{"compound": "YZnSn", "space_group": "P6_3/mmc, No. 194", "method": "rev-vdW-DF2", "net magnetic moment μ [μB/atom]": 0.00}
{"compound": "Ca2MnZn2As2O2(105) slab", "space_group": "I4/mmm, No. 139", "method": "r²SCAN", "specific surface energy [J/m²]": 0.70}
{"compound": "FeTi2O5", "space_group": "Cmcm", "system": "start: r²SCAN+U", "method": "DFT (r2SCAN+U)", "r²SCAN+U bandgap before the G₀W₀ correction [eV]": 1.08}
{"compound": "AgHg2GaS4", "space_group": "I-42m, No. 121", "method": "r²SCAN", "heat of formation [eV atom⁻¹]": -0.42}
{"compound": "Ga4V2O9", "space_group": "P-3c1, No. 165", "method": "r2SCAN+U with independent particles and r2SCAN+U's gap, at long wavelengths", "static birefringence Δn (IPA)": 0.064, "independent-particle refractive index in the long-wavelength limit": 2.13}
{"compound": "SrGeO3", "space_group": "Pm-3m", "system": "(310) surface", "method": "r²SCAN", "specific surface energy [J/m²]": 1.24}
{"compound": "Mg2HgZn2Se5", "space_group": "C2", "system": "temperature: 300", "method": "Boltzmann equation in r2SCAN+rVV10", "orientation-averaged phonon thermal conductivity at 300 K from r²SCAN Boltzmann transport calculations [W m⁻¹ K⁻¹]": 2.27, "smallest principal value of the lattice thermal conductivity tensor at 300 K from the Boltzmann transport equation with r²SCAN [W m⁻¹ K⁻¹]": 2.20, "ratio of κ_L in the most conductive direction to that in the least conductive at 300 K (Boltzmann transport, r²SCAN)": 1.08, "average phonon linewidth-to-frequency ratio at 300 K from the Boltzmann transport equation with r2SCAN [%]": 1.87, "proportion of κ_L due to wave-like phonon tunnelling at 300 K (Boltzmann equation, r2SCAN) [%]": 4.87}
{"compound": "HgZn2Se3", "space_group": "Imm2, No. 44", "system": "temperature: 300, bands: hse06, carriers: holes, doping: 19", "method": "strained cells' levels (r2SCAN, without spin-orbit coupling)", "deformation potential constant for holes [eV]": 2.3}
{"compound": "LaAuCd(10-11) slab", "space_group": "P-62m, No. 189", "method": "r²SCAN", "specific surface energy [J/m²]": 0.99}
{"compound": "Sc3AlSi2(010) slab", "space_group": "Cmcm, No. 63", "method": "r²SCAN", "vacuum work function [eV]": 2.96}
{"compound": "HfTiN", "space_group": "I4_1md, No. 109", "method": "r²SCAN", "modulus of rigidity (G) [GPa]": 103.6, "Young modulus [GPa]": 262}
{"compound": "Zr3NbC4", "space_group": "Pm-3m, No. 221", "system": "start: PBEsol", "method": "G0W0 from PBEsol", "G0W0/PBEsol hot-electron lifetime at 2 eV [fs]": 8.4, "hot-electron inelastic scattering length at 2 eV by G0W0 starting from PBEsol [nm]": 4.7, "hole lifetime at 2 eV (G0W0 on PBEsol) [fs]": 16.0, "hole inelastic mean free path at 2 eV (G0W0 on top of PBEsol) [nm]": 9.9, "hot-electron inelastic scattering length at 5 eV by G0W0 starting from PBEsol [nm]": 1.2}